SrLaGa₂ (#2), Cd on the Ga site (8-fold site), 1 out of 16 / HSE06 hybrid DFT / ΔE_sub: 0.7 eV
Hg3ZnS2Se2 (Pmm2), P substituting for S (next to 4 Hg), 1 in 8 / MACE-MPA-0+D3(BJ) (machine-learned potential) / ΔE_sub: 1.1 eV
GeSi₃ (#156), B on the Si site (site 3 of 6), 1 out of 24 / HSE06 hybrid DFT (remark: doubtful: it includes the strain energy of another functional's geometry) / ΔE_sub: 1.1 eV
CaNi₄Ga₈ (#12), Cd on the Ga site (site 3 of 4), 1 out of 16 / DFT-LDA (remark: doubtful: it includes the strain energy of another functional's geometry) / ΔE_sub: 0.8 eV
K₃SeO₄F (#140), H on the F site, 1 out of 4 / SevenNet-0 (machine-learned potential) / ΔE_sub: 4.9 eV
Ir₈In (#139), Cu on the Ir site (next to 2 In and 10 Ir), 1 out of 24 / r2SCAN+rVV10 (remark: doubtful: it includes the strain energy of another functional's geometry) / ΔE_sub: 0.0 eV
Ti₃TaRu₂ (#123), Nb on the Ta site, 1 out of 4 / r2SCAN+SOC / ΔE_sub: 0.0 eV
GaAlP₂ (#12), Ge on the P site (next to 2 Al, 1 Ga and 1 P), 1 out of 16 / rev-vdW-DF2 (remark: doubtful: it includes the strain energy of another functional's geometry) / ΔE_sub: 1.5 eV
Zr₃IrRhAuZn₃ (#143), In on the Ir site, 1 out of 6 / r2SCAN+rVV10 (remark: doubtful: it includes the strain energy of another functional's geometry) / ΔE_sub: 1.4 eV
NiAs-type aluminum arsenide, Mg on the Al site, 1 out of 18 / DFT-LDA (remark: doubtful: it includes the strain energy of another functional's geometry) / ΔE_sub: 0.0 eV
Cu2Sb-type manganese aluminum germanide (#129), Cu on the Mn site, 1 out of 8 / PET-OMat-S (machine-learned potential) / ΔE_sub: 0.7 eV
chalcopyrite silver aluminum selenide, Te on the Se site, 1 out of 16 / DFT (PBEsol) / ΔE_sub: 0.7 eV
SrMgInAl2 (Imm2), Ca substituting for Sr, 1 in 9 / DFT (PBEsol) / ΔE_sub: 0.2 eV
Ti₅Sn₃ (#193), Bi on the Ti site (8-fold site), 1 out of 20 / HSE06 hybrid DFT / ΔE_sub: 3.6 eV
CaAgCu4 (F-43m), Na substituting for Ca, 1 in 4 / r2SCAN+SOC / ΔE_sub: 1.1 eV
Y₅Ge₂O₁₂ (#12), F on the O site (site 3 of 4), 1 out of 24 / DFT-LDA (remark: doubtful: it includes the strain energy of another functional's geometry) / ΔE_sub: -3.2 eV